Simulation summary

WMoS2Se2 in P3m1, Bi substituting for W, 1 in 4
functional: PBE+D3(BJ)
a: 3.326 Å
lattice parameter c: 12.22 Å
average of the 6 shortest interatomic distances from the doping site: 2.687 Å
per-atom volume change ΔV/V_0: 4.311 %

ordered Sn₀.₁Si₀.₉ in Cm, #8
functional: r2SCAN
a: 6.786 Å
b: 3.931 Å
lattice parameter c: 16.22 Å
density ρ: 2.878 g/cm3
mean nearest-neighbour (NN) spacing: 2.370 Å
Sn–neighbour distance averaged over the 4 closest atoms: 2.518 Å